Hf2SnGeO8 (space group Immm), at 7.5 GPa
functional: PBEsol
calculated band gap: 2.2 eV

ordered W0.5Mo0.5O3 (space group P4cc), biaxially strained by -0.5% in the (001) plane
functional: PBE
calculated band gap: 0.8 eV

Al4P3N (space group P-43m)
functional: HSE06@PBE
calculated band gap: 1.3 eV

InAlN2 (space group R3m)
functional: HSE06@PBE
calculated band gap: 1.8 eV
experiment: Al0.5In0.5N (alloy, wurtzite, P63mc): optical gap = 2.56 eV (film, sputtered on sapphire, degenerate n-type 10^20-10^21 cm-3, Burstein-Moss shifted)